Computed values

At the LC-ωPBE level, Ga2PBi (P-4m2) shows a computed Eg of 4.11 eV.
According to r²SCAN+rVV10, B2HfO6Pb (R-3) has a volume per atom of 12.0 Å³/atom.
According to DFT-PBEsol, CsSe3Sn (P-1) (remark: doubtful) has a static k value of 11.5.
At the DFT (LDA) level, SnGe5C2 (Cmm2) shows a formation enthalpy of 0.61 eV/atom.
At the DFT-r2SCAN level, LaPt2ScZn (I-4m2) shows a volume per atom of 20.8 Å³/atom.
At the DFT-r2SCAN level, CoCu (P6_3/mmc) shows a volume per atom of 11.3 Å³/atom.
According to DFT-r2SCAN, CoCu2Se2SiTe2 (C2) (remark: not the ground state) has a magnetic moment per atom of 0.37 μ_B/atom.
According to SCAN, CaMgO2 (P4/nmm) has a formation enthalpy of -2.94 eV/atom.
According to DFT-HSE06, AlN4Sc2Y (R-3m) ((10-10) biaxial strain, ε = -1.6%) has a computed minimum direct band gap of 2.258 eV, a strain energy of 8.269 meV per atom and a mean biaxial stress (tension positive) of -7.522 GPa.
At the DFT-HSE06 level, AlLa2Rh2Si (P4mm) shows a C33 of 65.88 GPa, a C44 of 30.99 GPa, a polycrystalline Poisson's ratio ν (Hill average) of 0.232, a longitudinal wave velocity of the polycrystalline aggregate of 4.282 km s⁻¹, a polycrystalline transverse sound velocity of 2.531 km s⁻¹ and a Debye temperature (elastic) of 297.8 K.
At the DFT-PBEsol level, Al3As4In (P-43m) (uniaxial strain ∥ [001]: +0.8%) shows a strain energy of 0.305 meV per atom and a uniaxial stress (+ tensile, − compressive) of 0.525 GPa.
At the DFT-r2SCAN level, Mo3TaTi2 (Cmmm) shows a lattice constant a of 4.526 Å, a unit-cell edge length b of 13.38 Å, a length of lattice vector c of 3.179 Å, a volumetric mass density of 9.735 g/cc and a mean nearest-neighbor separation of 2.722 Å.